Computed values

Task: estimate the r2SCAN shifted to the HSE06 gap result for trigonal CsNaBiF₆ in P3̄1c, trigonal.
Answer: ordinary refractive index at 589 nm 1.51 and n (E ∥ c, λ = 589 nm) 1.50

Q: What does r2SCAN+rVV10 shifted to the HSE06 gap give for ZnSbI in Cmcm?
A: The refractive index na at 589 nm is 3.13, the n (E ∥ b, λ = 589 nm) is 2.90 and the n (E ∥ c, λ = 589 nm) is 3.04.

Task: estimate the r2SCAN shifted to the HSE06 gap result for Li2TeO4 in P4122.
Answer: ordinary refractive index at 589 nm 1.82 and n (E ∥ c, λ = 589 nm) 1.81

Task: estimate the r2SCAN shifted to the HSE06 gap result for trigonal AcPdTeO₆ in P3̄1c, trigonal.
Answer: ordinary refractive index at 589 nm 2.39 and n (E ∥ c, λ = 589 nm) 2.06

Task: estimate the r2SCAN+rVV10 shifted to the HSE06 gap result for monoclinic C₈H₁₄B₂F₈N₂ in P2₁/c, monoclinic.
Answer: n (E ∥ b, λ = 589 nm) 1.51, 589 nm refractive index for polarization 48° off the c-axis 1.54 and refractive index at 589 nm for light polarized at 17° to a 1.63

Q: What does r2SCAN+rVV10 shifted to the HSE06 gap give for monoclinic KCdZnCl₅ in C2/c, monoclinic?
A: The refractive index at 589 nm nearly normal to the bc plane is 1.74, the n (E ∥ b, λ = 589 nm) is 1.75 and the 589 nm refractive index for polarization 8° off the c-axis is 1.77.

Task: estimate the r2SCAN shifted to the HSE06 gap result for orthorhombic CsAgF₅ in Immm, orthorhombic.
Answer: refractive index na at 589 nm 0.18, n (E ∥ b, λ = 589 nm) 1.94 and n (E ∥ c, λ = 589 nm) 1.93

Task: estimate the r2SCAN shifted to the HSE06 gap result for rhombohedral Li₂CdZnP₂ in R3m, rhombohedral.
Answer: ordinary refractive index at 589 nm 3.33 and n (E ∥ c, λ = 589 nm) 3.40

Q: What does r2SCAN shifted to the HSE06 gap give for 6H-perovskite Ba₃CaSb₂O₉?
A: The n (E ∥ b, λ = 589 nm) is 1.89, the refractive index at 589 nm for light polarized at 9° to a is 1.89 and the RI at 589 nm (close to the ab-plane normal) is 1.91.

Task: estimate the r2SCAN+rVV10 shifted to the HSE06 gap result for rhombohedral KCd₄AsP₂ in R3̄m, rhombohedral.
Answer: ordinary refractive index at 589 nm 4.66 and n (E ∥ c, λ = 589 nm) 4.18

Q: What does r2SCAN shifted to the HSE06 gap give for monoclinic Lu₃IrO₇ in P2₁/m, monoclinic?
A: The n (E ∥ b, λ = 589 nm) is 2.19, the 589 nm refractive index for polarization 10° off the c-axis is 2.50 and the refractive index at 589 nm nearly normal to the bc plane is 3.03.

Task: estimate the r2SCAN shifted to the HSE06 gap result for monoclinic NaLi₂PbF₈ in P2/m, monoclinic.
Answer: 589 nm refractive index for polarization 15° off the c-axis 1.49, n (E ∥ b, λ = 589 nm) 1.49 and refractive index at 589 nm for light polarized at 18° to a 1.72

Task: estimate the r2SCAN+U shifted to the HSE06 gap result for rhombohedral LaCeAl₂O₆ in R32, rhombohedral.
Answer: ordinary refractive index at 589 nm 2.02 and n (E ∥ c, λ = 589 nm) 2.01

Task: estimate the r2SCAN shifted to the HSE06 gap result for trigonal Sc₄In₂O₉ in P3̄c1, trigonal.
Answer: ordinary refractive index at 589 nm 2.06 and n (E ∥ c, λ = 589 nm) 2.00

Task: estimate the r2SCAN+U shifted to the HSE06 gap result for TbNiNpO6 in P-31c.
Answer: ordinary refractive index at 589 nm 2.37 and n (E ∥ c, λ = 589 nm) 2.22

Task: estimate the r2SCAN+rVV10 shifted to the HSE06 gap result for orthorhombic RbCeMnSe₃ in Cmcm, orthorhombic.
Answer: refractive index na at 589 nm 2.24, n (E ∥ b, λ = 589 nm) 2.07 and n (E ∥ c, λ = 589 nm) 2.24